At the N12-SX level, AlSrSiN3 (P2_1) shows a theoretical maximum bandgap in the neighbourhood of the Fermi energy of 4.652 eV and a theoretical energy gap between occupied and unoccupied states of 4.652 eV.

At the PBEsol level, a P atom occupying a S lattice site (PS) (next to 1 Hf and 2 Zr) in Zr3HfS4Se4 (P3) (1 out of 12) (remark: doubtful: it includes the strain energy of another functional's geometry) shows a substitution energy of 2.20 eV.

At the HSE06+D3(BJ) level, a neutral Se vacancy defect (VSe) (site 2 of 3) in Sn3TiS5Se3 (P1) (cell size N_atoms = 24) shows an average DOS within approximately ±0.4 eV of the Fermi level of 0.102 states/eV per atom.

At the PBEsol level, the (1 1 0) B2 CoZr surface (Pm-3m) (6.7 Å thick layer) (remark: not the ground state) shows a theoretical energy gap of 0.00 eV.

At the PET-OMAD-S (machine-learned potential) level, Y4Se3STe2 (C2) shows an incompressibility of 41 GPa.

At the TM level, a Br atom occupying a S lattice site (BrS) (site 2 of 4) in MnSb2S4 (P-1) (1 out of 16) (remark: not the ground state; doubtful: the moment doesn't fit the electron count, so bands are partly filled on this k-mesh) shows a total spin moment ms of the cell of 20.21 μB and a maximum spin magnetic moment on a single atom of 4.314 μB.

At the r2SCAN level, a neutral Si interstitial in In2SiO5 (P-1) (32-atom cell, from the pure elements) shows a formation energy E_f of 3.36 eV.

At the HISS+SOC level, the (1 0 0) Al4NiLa2Ge2 surface (I4/mmm) (4.2 Å thick layer) (remark: doubtful: it includes the strain energy of another functional's geometry) shows an E_surf of 1.20 J/m^2.

At the PBEsol level, the (1 0 0) Sc2YSb3 surface (I4/mmm) (4.2 Å thick layer) shows an E_surf of 0.98 J/m^2.

According to PBEsol, YPd5Sn (P4/mmm) has an average DOS within approximately ±0.4 eV of the Fermi level of 0.220 states/eV per atom.

At the GW (G0W0@r2SCAN) level, the neutral O interstitial (O_i) in RuY6I10 (P-1) (cell size N_atoms = 34) (remark: doubtful) shows a theoretical maximum bandgap in the neighbourhood of the Fermi energy of 1.001 eV.

According to HSE06, the (1 1 0) Bi2Pd4Ca3 surface (C2/m) (8.4 Å thick layer) has a theoretical energy gap of 0.00 eV.